Computed values

r²SCAN run on amorphous In-Zn oxide (In:Zn = 1:5), Zn atom (bonded to 4 O; 3.50 Å from the defect) at an O vacancy holding one H (charge -1; as H on metal; the missing O was bonded to 4 Zn; nearest metals Zn at 1.7 Å, Zn at 1.8 Å, Zn at 1.9 Å, Zn at 2.1 Å and Zn at 3.2 Å) (remark: such values missed their lab check; a learned potential made the glass; it may ionize in a larger cell; metals trap two of the electrons, and in HSE06 such forms are almost never as stable as charge +1; the sign means little, as η is near 1) finished: ⁶⁷Zn quadrupolar coupling constant C_Q = 12.6 MHz, asymmetry η_Q of the quadrupole coupling tensor = 0.94
HSE06 on r²SCAN geometries run on In-Zn-O in the amorphous phase (In:Zn at. ratio 1:3), Zn atom (bonded to 3 O; to 4 O without the defect; 2.25 Å from the defect) at an O vacancy with one H 3.4 Å away (charge -1; as H on metal; the missing O was bonded to 3 In and 1 Zn; the metals nearest to the vacant site are In at 1.7 Å, Zn at 2.0 Å, Zn at 2.2 Å, Zn at 2.7 Å and Zn at 3.0 Å) (remark: such values missed their lab check; a learned potential made the glass; it may ionize in a larger cell; metals trap two of the electrons, and in HSE06 such forms are almost never as stable as charge +1) finished: ⁶⁷Zn quadrupolar coupling constant C_Q = 47.1 MHz
HSE06 on r²SCAN geometries run on amorphous Ga-Zn oxide (Ga:Zn = 1:5), Zn atom (bonded to 4 O; 3.31 Å from the defect) at interstitial H (charge -1; as a hydroxyl; nearest metals Zn at 2.4 Å, Zn at 2.4 Å, Zn at 2.5 Å, Ga at 2.6 Å and Zn at 2.8 Å) (remark: such values missed their lab check; a learned potential made the glass; metals trap two of the electrons, and in HSE06 such forms are almost never as stable as charge +1) finished: ⁶⁷Zn quadrupolar coupling constant C_Q = 18.8 MHz
HSE06 on r²SCAN geometries run on a-InGaZnO (In:Ga:Zn = 3:1:1), Zn atom (bonded to 4 O; 3.97 Å from the defect) at an O vacancy holding one H (charge +1; as H on metal; the missing O was bonded to 2 In and 2 Zn; nearest metals Zn at 1.9 Å, Zn at 1.9 Å, In at 2.1 Å, In at 2.5 Å and Zn at 3.7 Å) (remark: such values missed their lab check; a learned potential made the glass) finished: ⁶⁷Zn quadrupolar coupling constant C_Q = 19.3 MHz
LAK on r²SCAN geometries run on amorphous In-Zn oxide (In:Zn = 1:2), Zn atom (bonded to 4 O; 3.44 Å from the defect) at an O vacancy with one H 2.9 Å away (charge -1; as H on metal; the missing O was bonded to 4 Zn; the metals nearest to the vacant site are Zn at 1.5 Å, Zn at 1.6 Å, Zn at 1.8 Å, Zn at 2.3 Å and Zn at 3.2 Å) (remark: such values missed their lab check; a learned potential made the glass; it may ionize in a larger cell; metals trap two of the electrons, and in HSE06 such forms are almost never as stable as charge +1) finished: ⁶⁷Zn quadrupolar coupling constant C_Q = -6.4 MHz
LAK on r²SCAN geometries run on Ga-Zn-O in the amorphous phase (Ga:Zn at. ratio 1:1), Zn atom (bonded to 4 O; 3.81 Å from the defect) at an O vacancy holding one H (charge +1; as H on metal; the missing O was bonded to 3 Ga; nearest metals Ga at 1.9 Å, Ga at 2.4 Å, Ga at 2.8 Å, Zn at 2.9 Å and Zn at 3.4 Å) (remark: such values missed their lab check; a learned potential made the glass) finished: ⁶⁷Zn quadrupolar coupling constant C_Q = -30.4 MHz
HSE06 on r²SCAN geometries run on a-InGaZnO (In:Ga:Zn = 1:3:6), Zn atom (neighbours O at 1.89, 2.04 and 2.06 Å; H at 1.66 Å; nearest metal Zn at 2.68 Å; 1.66 Å from the defect) at an O vacancy holding one H (charge +1; as H on metal; the missing O was bonded to 4 Zn; nearest metals Zn at 2.0 Å, Zn at 2.0 Å, Zn at 2.9 Å, Zn at 2.9 Å and Zn at 3.3 Å) (remark: such values missed their lab check; a learned potential made the glass; the sign means little, as η is near 1) finished: ⁶⁷Zn quadrupolar coupling constant C_Q = 18.4 MHz, asymmetry η_Q of the quadrupole coupling tensor = 0.96
HSE06 on r²SCAN geometries run on In-Zn-O in the amorphous phase (In:Zn at. ratio 2:1), Zn atom (bonded to 4 O; 3.01 Å from the defect) at interstitial H (charge -1; as H on metal; nearest metals In at 1.8 Å, Zn at 2.2 Å, Zn at 2.5 Å, In at 2.7 Å and In at 3.0 Å) (remark: such values missed their lab check; a learned potential made the glass; usually not the lowest form at this charge; includes a lasting rearrangement of the glass) finished: ⁶⁷Zn quadrupolar coupling constant C_Q = 24.0 MHz
r²SCAN with semicore states run on a-InGaZnO (In:Ga:Zn = 2:1:2), Zn atom (bonded to 4 O at 1.93 to 2.03 Å) (the higher in coupling of 2 such), undefected host, quenched structure no. 6 (remark: such values missed their lab check; a learned potential made the glass) finished: ⁶⁷Zn quadrupolar coupling constant C_Q = 19.2 MHz
r²SCAN run on amorphous In-Ga-Zn oxide (In:Ga:Zn = 1:1:4), Zn atom (bonded to 4 O; 3.48 Å from the defect) at interstitial H (charge +1; as a hydroxyl; nearest metals Zn at 2.4 Å, Ga at 2.4 Å, Zn at 2.6 Å, In at 2.7 Å and Ga at 3.3 Å) (remark: such values missed their lab check; a learned potential made the glass; includes a lasting rearrangement of the glass) finished: ⁶⁷Zn quadrupolar coupling constant C_Q = 20.9 MHz, asymmetry η_Q of the quadrupole coupling tensor = 0.49
LAK on r²SCAN geometries run on Ga-Zn-O in the amorphous phase (Ga:Zn at. ratio 1:2), Zn atom (bonded to 3 O; to 4 O without the defect; 2.40 Å from the defect) at an O vacancy with one H 3.8 Å away (charge -1; as H on metal; the missing O was bonded to 2 Ga and 1 Zn; the metals nearest to the vacant site are Zn at 1.7 Å, Ga at 1.8 Å, Zn at 2.1 Å, Zn at 2.4 Å and Zn at 2.8 Å) (remark: such values missed their lab check; a learned potential made the glass; metals trap two of the electrons, and in HSE06 such forms are almost never as stable as charge +1) finished: ⁶⁷Zn quadrupolar coupling constant C_Q = 47.2 MHz
LAK on r²SCAN geometries run on amorphous In-Zn oxide (In:Zn = 5:1), Zn atom (bonded to 4 O; 3.82 Å from the defect) at interstitial H (charge -1; as H on metal; nearest metals Zn at 1.7 Å, In at 1.9 Å, In at 2.3 Å, In at 3.1 Å and In at 3.4 Å) (remark: such values missed their lab check; a learned potential made the glass; usually not the lowest form at this charge) finished: ⁶⁷Zn quadrupolar coupling constant C_Q = 21.2 MHz
r²SCAN run on a-InGaZnO (In:Ga:Zn = 2:1:3), Zn atom (bonded to 4 O; 3.80 Å from the defect) at interstitial H (charge -1; as a hydroxyl; nearest metals Zn at 2.2 Å, In at 2.4 Å, In at 2.6 Å, Zn at 2.7 Å and Zn at 2.8 Å) (remark: such values missed their lab check; a learned potential made the glass; it may ionize in a larger cell; metals trap two of the electrons, and in HSE06 such forms are almost never as stable as charge +1) finished: ⁶⁷Zn quadrupolar coupling constant C_Q = 22.6 MHz, asymmetry η_Q of the quadrupole coupling tensor = 0.27
r²SCAN run on amorphous In-Zn oxide (In:Zn = 1:1), Zn atom (bonded to 4 O and 1 H; to 4 O without the defect; 1.74 Å from the defect) at an O vacancy holding one H (charge -1; as H on metal; the missing O was bonded to 1 In and 2 Zn; nearest metals Zn at 1.7 Å, Zn at 1.9 Å, In at 2.1 Å, Zn at 3.3 Å and Zn at 3.5 Å) (remark: such values missed their lab check; a learned potential made the glass; it may ionize in a larger cell; metals trap two of the electrons, and in HSE06 such forms are almost never as stable as charge +1) finished: ⁶⁷Zn quadrupolar coupling constant C_Q = -23.1 MHz, asymmetry η_Q of the quadrupole coupling tensor = 0.57
HSE06 on r²SCAN geometries run on a-InGaZnO (In:Ga:Zn = 1:1:2), Zn atom (bonded to 4 O; 2.66 Å from the defect) at interstitial H (charge -1; as a hydroxyl; nearest metals Zn at 2.5 Å, Zn at 2.5 Å, Zn at 2.7 Å, Ga at 2.8 Å and In at 3.1 Å) (remark: such values missed their lab check; a learned potential made the glass; it may ionize in a larger cell; metals trap two of the electrons, and in HSE06 such forms are almost never as stable as charge +1; includes a lasting rearrangement of the glass) finished: ⁶⁷Zn quadrupolar coupling constant C_Q = 9.3 MHz
r²SCAN with semicore states run on a-InGaZnO (In:Ga:Zn = 5:1:3), Zn atom (bonded to 4 O at 1.90 to 2.09 Å), undefected host, quenched structure no. 6 (remark: such values missed their lab check; a learned potential made the glass) finished: ⁶⁷Zn quadrupolar coupling constant C_Q = 28.5 MHz
LAK on r²SCAN geometries run on InGaZnO₄ (amorphous, low density, 5.53 g/cm³), Zn atom (bonded to 4 O; 3.30 Å from the defect) at an O vacancy holding two H (charge 0; as two H on metals; the missing O was bonded to 3 In and 1 Ga; nearest metals Ga at 1.9 Å, In at 2.3 Å, In at 2.4 Å, In at 2.8 Å and Zn at 3.3 Å) (remark: such values missed their lab check; a learned potential made the glass; includes a lasting rearrangement of the glass) finished: ⁶⁷Zn quadrupolar coupling constant C_Q = -21.1 MHz
r²SCAN run on Ga-Zn-O in the amorphous phase (Ga:Zn at. ratio 2:1), Zn atom (with a share of the trapped electrons; neighbours O at 1.89, 1.98 and 2.48 Å; nearest metal Ga at 2.30 Å; 4.29 Å from the defect) at an O vacancy holding one H (charge -1; as H on metal; the missing O was bonded to 3 Ga; nearest metals Ga at 1.5 Å, Ga at 2.0 Å, Zn at 2.7 Å, Ga at 2.8 Å and Zn at 3.4 Å) (remark: such values missed their lab check; a learned potential made the glass; metals trap two of the electrons; the sign means little, as η is near 1) finished: ⁶⁷Zn quadrupolar coupling constant C_Q = 42.2 MHz, asymmetry η_Q of the quadrupole coupling tensor = 1